According to DFT-r2SCAN, the complex of substitutional Cu_Ir with off-centre O_Ir in Ir (iridium) (space group Fm-3m) (108-site cell, d$_{pair}$ = 4.85 Å, site-to-site distance 4.72 Å, no host neighbors in common, CN(O–Ir) = 3) has a shortest O-Ir distance of 2.00 Å and a displacement of O off the lattice site of 1.13 Å.